DFT results

crystal & system & functional & strain energy per atom [meV/atom] & mean in-plane normal stress in the tension-positive convention [GPa] \\
\hline
berthierite (FeS4Sb2) & +1.2% biaxial strain in the (001) plane & GGA-PBEsol & 2.087 & 1.402 \\